Simulation summary

| compound | space group | theory | B0 [GPa] |
|---|---|---|---|
| La2Mg17 | R-3m | PET-OMat-S (machine-learned potential) | 38 |
| In₂GaN₃ (indium gallium nitride) | P3m1 | DFT-PBEsol | 147 |